r2SCAN+rVV10 gives trifluoroacetylacetone (enol) adsorbed on bare monoclinic ZrO2(-111) (not dissociated, surface concentration 0.75E14 cm-2) (remark: at best metastable, as a reacted form is lower in r2SCAN+rVV10) a shortest C-Zr bond length between adsorbate and surface of 2.75 Å, a shortest O-Zr bond length between adsorbate and surface of 2.27 Å, a shortest C-O bond length between adsorbate and surface of 1.38 Å, a largest Δd(C-C) on adsorption of 0.160 Å, a largest change in C–O bond distance upon adsorption of 0.132 Å and a largest change in O–H bond distance upon adsorption of -0.015 Å.